DFT results

trigonal N4TiZr3(01-11) surface [P-3m1] | DFT-r2SCAN | WF 3.3 eV
MoTc4Si3 [I4/mcm], (101) surface | DFT-r2SCAN | WF 4.8 eV
rhombohedral Ge3Se4(0001) surface [R-3m] | r2SCAN+rVV10 | WF 5.2 eV
monoclinic C3Cr2Nb2(3 1 -1) surface [C2/m] | DFT-r2SCAN | WF 4.1 eV
tetragonal CaSi2Zn9(0 0 1) surface [I41/amd] | DFT-r2SCAN | WF 4.3 eV
tetragonal Cs4Na4Sb(1 0 1) surface [I4/m] | DFT-r2SCAN | WF 2.0 eV
tetragonal Ni2Si2Th(1 1 2) surface [I4/mmm], spin polarization neglected | DFT-PBEsol | WF 4.1 eV
Ag3Sn2Ge3P6 [I-43m], (110) surface | r2SCAN+rVV10 | WF 5.0 eV
orthorhombic CoReSm(1 0 3) surface [Imma] | DFT-r2SCAN | WF 3.5 eV
orthorhombic NbTi(1 0 0) surface [Cmmm] | DFT-r2SCAN | WF 3.4 eV
orthorhombic BMn2Re(0 4 1) surface [Cmcm] | DFT-r2SCAN | WF 4.3 eV
YBr2 [I4/mmm], (107) surface | r2SCAN+rVV10 | WF 3.4 eV
tetragonal AlPt4TiZn2(1 1 1) surface [P4/mmm] | DFT-PBEsol | WF 4.6 eV
cubic Pb3Y(2 2 1) surface [Pm-3m] | DFT-r2SCAN | WF 3.7 eV
LiNiRhSb [P4/nmm], (100) surface, no spin | DFT-r2SCAN | WF 4.1 eV
hexagonal scandium arsenide (ScAs) [P63/mmc], (10-10) surface plane | DFT-r2SCAN | WF 4.0 eV
trigonal C2NNb3(01-13) surface [P-3m1] | DFT-r2SCAN | WF 3.7 eV
rhombohedral C4OZr5(0001) surface [R-3m] | DFT-r2SCAN | WF 4.0 eV
hexagonal technetium (Tc) [P63/mmc], (10-12) surface plane | DFT-r2SCAN | WF 4.7 eV
rhombohedral NW3(11-23) surface [R-3c] | DFT-r2SCAN | WF 4.7 eV
rhombohedral OTi3(01-12) surface [R-3c] | DFT-r2SCAN | WF 3.8 eV
rhombohedral KSc3Te4(10-11) surface [R-3m] | DFT-r2SCAN | WF 3.1 eV
orthorhombic HfNTi(1 0 0) surface [Cmmm] | DFT-r2SCAN | WF 3.6 eV
hexagonal B4NbTi(10-13) surface [P6/mmm] | DFT-PBEsol | WF 4.2 eV
orthorhombic CuSi2Y(0 6 1) surface [Cmcm] | r2SCAN+rVV10 | WF 4.1 eV
tetragonal C2MoTi(0 0 1) surface [I41/amd] | DFT-PBEsol | WF 4.1 eV
hexagonal Be3GeTi2(10-10) surface [P63/mmc] | DFT-r2SCAN | WF 3.9 eV
orthorhombic Al3Co2Mn5V2(3 1 2) surface [Immm] | DFT-r2SCAN | WF 4.7 eV
rhombohedral Ca2NNa2(0001) surface [R-3m] | DFT-r2SCAN | WF 2.8 eV
tetragonal HgMg2(1 1 0) surface [P4/nmm] | DFT-r2SCAN | WF 3.9 eV
cubic AlBeNi2(2 1 0) surface [Fm-3m], spin polarization neglected | DFT-r2SCAN | WF 4.5 eV
hexagonal Ge3Nb2Zr3(11-22) surface [P63/mcm] | DFT-r2SCAN | WF 3.8 eV